Simulation summary

r²SCAN with half a core hole run on low-density non-crystalline InGaZnO4 (mass density 5.24 g/cm³), O atom (neighbours Ga at 1.84 Å (which has 4 O), Ga at 1.85 Å (4 O), In at 2.16 Å (5 O); 2.94 Å from the defect) at an O vacancy (charge 0; the missing O was bonded to 2 Ga and 1 Zn; nearest metals Zn at 1.4 Å, Ga at 1.7 Å, Ga at 2.8 Å, Ga at 3.6 Å and In at 3.7 Å) (remark: such values missed their lab check; a learned potential made the glass) finished: ΔE_onset (O K-edge XAS, relative to the same atom without the defect) = -0.36 eV, O K-edge XANES centroid shift (same atom, with defect minus without) = -0.02 eV
RPBE + transition-state theory with r²SCAN vibrations run on TaSi2 [P6_222, No. 180], Ta vacancy (VTa) (remark: the same calculation in r2SCAN missed its lab check on diffusion in compounds; a lower path may exist) finished: log10 D_defect (cm²/s) at 300 °C, in-plane (⊥ c) = -42.7
optB88-vdW//r²SCAN+rVV10 run on a-HfO2 with an OH site density of 6.7 sites/nm², reaction Ru(tmm)(CO)3 → Ru(tmm)(CO)2* + CO (Ru(tmm)(CO)3 = tricarbonyl(trimethylenemethane)ruthenium) at a full inhibitor layer of trimethoxy(propyl)silane (bound by Si(nPr)(OMe)3 + H* → SiC5H13O2* + CH4O; 2.5 per nm²), 1.19 nm² surface unit cell (remark: not checked against measurements; from a constrained structure, not a true saddle; one patch of a glass that a learned potential made) finished: ΔE‡ relative to the separated reactants = 4.40 eV, activation energy from the adsorbed state = 5.07 eV, change in transition-state energy due to the inhibitor (inhibited − uninhibited, most favorable site on each) = 3.82 eV
LAK on r²SCAN geometries run on In-Ga-Zn oxide (amorphous, 1:2:1 metal atomic ratio), O atom (bonded to 2 In and 2 Ga; 3.11 Å from the defect) at interstitial H (charge -1; as a hydroxyl; nearest metals Ga at 2.5 Å, Ga at 2.6 Å, Ga at 2.6 Å, Ga at 2.6 Å and In at 2.6 Å) (remark: such values missed their lab check; a learned potential made the glass; metals trap two of the electrons, and in HSE06 such forms are almost never as stable as charge +1) finished: oxygen-17 quadrupolar coupling C_Q = 1.66 MHz
ωB97M-V//ωB97X-D3(BJ) run on (SiCl3)2O → SiCl3OSiCl2 + Cl (gas phase), parent molecule: hexachlorodisiloxane (remark: not checked against measurements) finished: dissociation energy at 0 K = 4.89 eV
hybrid DFT (HSE06) run on freestanding monolayer 2H-MoTe2 with OH at the Te site (remark: the same atoms are lower as another defect; may be a broken-symmetry spin state; such sites, shapes and spins missed their lab check) finished: total spin moment, charge state 0 = 1 μB, total spin moment, charge state -2 = 1 μB
r²SCAN+rVV10 run on SiMe3Cl adsorbed on a free monolayer of MoS2, with one top S in 16 missing, coverage 0.72 per nm², intact finished: net Bader charge of the adsorbate = 0.00 e, shift in the local vacuum level above the surface upon adsorption = -0.44 eV
r²SCAN+rVV10//rev-vdW-DF2 run on the reaction Ru(cymene)(chd)* + O* → Ru(cyclo[C(C(CH3)2)CHCHC(CH3)CHCH])(chd)* + OH* on Ru(10-11), chd: 1,3-cyclohexadiene, cymene: p-cymene (remark: the same calculation in rev-vdW-DF2 missed its lab check) finished: E_TS − E_IS, with the reactants adsorbed separately as the initial state = 1.41 eV
hybrid DFT (HSE06) run on low quartz (SiO2), substitutional Sn impurity at the Si site (SnSi), charge -1, spin 1/2, about C1 symmetry, nucleus: Sn with 4 O at 1.98 to 2.07 Å, part of the defect and with the most spin (remark: a lower, rearranged state exists) finished: spin density integrated over the atom's Voronoi cell = 0.444 electrons, local s-channel spin population (PAW-sphere projection) = 0.301 electrons, p contribution to the site's PAW-sphere spin magnetisation = 0.078 electrons, d-orbital spin population in the atom's PAW sphere = 0.021 electrons, f-orbital spin population in the atom's PAW sphere = 0.012 electrons
LAK ΔSCF on r²SCAN geometries run on In-Ga-Zn oxide (amorphous, 5:1:3 metal atomic ratio), In atom (with a share of the trapped electrons; neighbours O at 2.15, 2.19, 2.23 and 2.34 Å; nearest metal Zn at 2.61 Å; 3.88 Å from the defect) at interstitial H (charge -1; as a hydroxyl; nearest metals Zn at 2.3 Å, Zn at 2.6 Å, Zn at 2.6 Å, In at 2.7 Å and Ga at 3.0 Å) (remark: not checked against measurements; a learned potential made the glass; it may ionize in a larger cell; metals trap two of the electrons, and in HSE06 such forms are almost never as stable as charge +1; without the cell's charged background, about 0.2 eV higher per unit of positive charge) finished: ΔBE(In 3d) relative to the In mean in the defect-free film = -0.25 eV
ωB97X-D3(BJ) run on gas-phase reaction MoOF4 + Si(OH)(OSiH3)3 → Mo(OSi(OSiH3)3)(OH)F4, second reactant: a molecular model of a lone silanol; surface modeled: silica finished: atomic charge of Mo in the first reactant from Hirshfeld population analysis = 1.13 e, reacting H-O bond distance in reactant 2 = 0.96 Å, Mayer bond order of the reacting H-O bond in the second reactant = 0.93
PBE0-D3(BJ)//ωB97X-D3(BJ) run on the gas-phase dissociative ionization e⁻ + WO(OMe) → W(OMe) + O⁺ + 2 e⁻ (remark: not checked against measurements; a ground state's spin is unsure) finished: thermochemical onset at 0 K = 21.59 eV